Simulation summary

Q: What does DFT (PBE) give for Al$_2$Pd$_3$ (I4/mmm, no. 139)?
A: The formation energy per atom is -0.8 eV/atom.

Task: estimate the DFT-LDA result for neutral interstitial H in CuSe$_2$ (Pnnm, no. 58) (24-atom cell).
Answer: density of states within about 0.4 eV of the Fermi energy 0.411 states/eV per atom

Task: estimate the PET-OMAD-S (machine-learned potential) result for TiSi$_3$C$_4$ (P3m1, no. 156).
Answer: average volume per atom 11 Å3/atom

Task: estimate the HSE06+D3(BJ) result for the wurtzite LiCl (11-20) surface (5.9 Å film).
Answer: VBM depth below vacuum 8.5 eV

Q: What does vdW-DF-C09 give for V substituting for Mo in WMoSSe3 (P3m1) (1 in 4) (remark: doubtful: it includes the strain energy of another functional's geometry)?
A: The substitutional energy is -0.2 eV.

Q: What does DFT (PBEsol) give for the TiFe (110) surface (Pm-3m, no. 221) (10.3 Å film) (remark: doubtful)?
A: The surface energy is 2.9 J/m^2.

Measurements on Mo (bcc, Im-3m) find a vacancy formation energy of 3.2 eV (quenching).
Task: estimate the DFT (PBEsol) result for the neutral vacancy in Mo (Im-3m, no. 229) (54-atom cell, from the pure elements) (remark: doubtful).
Answer: defect formation energy 3.1 eV

Q: What does DFT-LDA give for the (110) surface of tetragonal CrB (I41/amd) (6.1 Å film)?
A: The density of states within about 0.4 eV of the Fermi energy is 0.697 states/eV per atom.

Q: What does HSE06@PBE give for a neutral Te vacancy in Ga4TeSe3 (P3m1) (32-atom cell)?
A: The calculated largest energy gap near the Fermi level is 0.561 eV and the calculated ε(lowest unoccupied) − ε(highest occupied) is 0.561 eV.

Q: What does DFT (PBEsol) give for the (100) surface of MnP-type CrP (Pnma) (8.0 Å film) (remark: doubtful)?
A: The density of states within about 0.2 eV of the Fermi energy is 0.902 states/eV per atom and the highest spin moment of any atom is 1.410 μB.

Q: What does r2SCAN meta-GGA give for a neutral Mg vacancy in Mg$_4$TeSe$_3$ (P-43m, no. 215) (32-atom cell)?
A: The average outward displacement of the defect's nearest neighbors is -0.076 Å and the largest host-atom relaxation distance is 0.431 Å.

Q: What does DFT (PBEsol) give for Nb$_2$CSn MAX phase?
A: The density of states within about 0.4 eV of the Fermi energy is 0.492 states/eV per atom.

Q: What does HSE06@PBE give for the t-LaNbO$_4$ (001) surface (5.7 Å film)?
A: The VBM depth below vacuum is 7.9 eV.

Task: estimate the DFT-LDA result for a Pb-on-In substitution (site 1 of 2) in In$_2$Al$_2$AsSb$_3$ (R3m, no. 160) (1 in 8).
Answer: unit-cell edge length a 4.379 Å, lattice parameter c 43.14 Å, mean distance between the dopant and its 4 nearest neighbours 2.870 Å and relative change in mean atomic volume 1.107 %

Q: What does WC give for a Ge-on-Al substitution (site 1 of 2) in ZnAl$_2$Se$_4$ (I-4, no. 82) (1 in 10)?
A: The total spin magnetic moment of the cell is 0.955 μB and the highest spin moment of any atom is 0.115 μB.

Experiment gives TiN (Fm-3m) a work function of 3.75 eV.
Task: estimate the DFT (PBE) result for the (001) surface of rock-salt TiN (Fm-3m) (12.6 Å film).
Answer: work function Φ 2.9 eV

Task: estimate the DFT (PBEsol) result for the Li$_5$Mg (10-10) surface (P-62m, no. 189) (4.6 Å film).
Answer: mean nearest-neighbour distance 2.980 Å, slab thickness between the outermost nuclei 3.248 Å and minimum distance between any two atoms 2.972 Å

Task: estimate the DFT (PBEsol) result for YScTaNbO8 (P2) (remark: doubtful).
Answer: effective mass of electrons 2.67 m0

Task: estimate the DFT (PBEsol) result for TiMg (Pm-3m, no. 221).
Answer: density of states within about 0.2 eV of the Fermi energy 0.841 states/eV per atom and avg. Fermi velocity v$_F$ 2.055 10⁵ m/s

Task: estimate the DFT (PBEsol) result for the ScZnAlO$_4$ (11-20) surface (R3m, no. 160) (6.4 Å film).
Answer: VBM depth below vacuum 6.1 eV

Q: What does MS2 give for an As-on-P substitution in CsMn$_2$P$_2$ (I4/mmm, no. 139) (25% As)?
A: The density of states within about 0.4 eV of the Fermi energy is 0.470 states/eV per atom, the degree of spin polarisation around E$_F$ is -48.55 %, the total spin magnetic moment of the cell is 7.968 μB and the highest spin moment of any atom is 2.049 μB.

Q: What does DFT (PBEsol) give for the YScInN$_3$ (110) surface (I4mm, no. 107) (7.0 Å film)?
A: The VBM depth below vacuum is 3.7 eV.

Q: What does DFT (PBE) give for a Sn-on-Al substitution in B20 PtAl (P2$_1$3, no. 198) (1 in 16)?
A: The density of states within about 0.4 eV of the Fermi energy is 0.138 states/eV per atom.

Q: What does DFT (PBE) give for a Pb-on-In substitution (next to 6 In and 6 Ti) in ZrTiInN (P-6m2, no. 187) (1 in 8)?
A: The substitutional energy is 0.6 eV.